First-principles data

bare TiN(100) surface, MoF6 adsorbed on a full inhibitor layer of butanal (bound by butanal → C4H7O* + ½ H2; 5.6 per nm²), 1.78 nm² cell by optB88-vdW//r²SCAN+rVV10 (remark: not checked against measurements; it binds more strongly between the inhibitors; the adsorbed precursor is ionized, so this holds only at about one per cell) => molecular adsorption energy (negative if bound) -1.38 eV